According to DFT-LDA, TcPdO4 (P2_1/c) ((001) in-plane biaxial strain of -1.5%) has a calculated band gap of 0.0 eV.
At the rev-vdW-DF2 level, Mo2Ru5 (R-3m) shows a density of states within about 0.2 eV of the Fermi level of 1.161 states/eV per atom.
At the GGA-PBEsol level, Fe3Pt2Co5 (P4/mmm) shows a volume of 12 Å³/atom.
According to DFT-LDA, TlInSe (C2/m) ((001) in-plane biaxial strain of +0.5%) has a density of states within about 0.2 eV of the Fermi level of 0.234 states/eV per atom.
According to PET-OMat-S (machine-learned potential), La2MnIr2 (C2/m) has a shear modulus (Hill average) of 21.69 GPa, a Young's modulus (Hill average) of 60.30 GPa, a Poisson's ratio (Hill average) of 0.390, a longitudinal speed of sound in a polycrystal of 3.349 km/s, a transverse speed of sound in a polycrystal of 1.422 km/s and an elastic Debye temperature of 170.3 K.
According to GGA-PBEsol, Ni2CoGe (F-43m) has a formation energy of -0.2 eV/atom.
According to GGA-PBEsol, Hf7AlC2N2 (Pmm2) (external pressure of 16 GPa) has a volume of 14 Å³/atom.
In the lab, unstrained Cu3AsS4 (enargite, Pmn21) shows a density of 4.46 g/cm³ (299 K, X-ray cell volume). According to r²SCAN, Cu3AsS4 (P-43m) ((111) in-plane biaxial strain of -2%) has a lattice constant a of 5.216 Å, a density of 4.612 g/cm³, a mean distance to the nearest neighbour of 2.252 Å, a shortest distance from S to its first shell of neighbours of 2.249 Å, a longest distance from S to its first shell of neighbours of 2.311 Å and a strain normal to the (111) plane of 1.530 %.
According to SevenNet-l3i5 (machine-learned potential), RhNiCu2Al4 (Immm) has a formation energy of -0.6 eV/atom.
At the DFT-LDA level, Sn4SbAs2 (P1) shows a density of states within about 0.4 eV of the Fermi level of 0.376 states/eV per atom.
According to PET-MAD-S 1.6 (machine-learned potential), Ti3Te (Pm-3n) has a longitudinal speed of sound in a polycrystal of 5.432 km/s, a transverse speed of sound in a polycrystal of 2.905 km/s and an elastic Debye temperature of 373.9 K.
At the r²SCAN level, Pt5Ni (P4/mmm) (spin-paired calculation) shows a density of states within about 0.4 eV of the Fermi level of 1.492 states/eV per atom and an energy relative to the ferromagnetic start of 197.7 meV per Ni atom.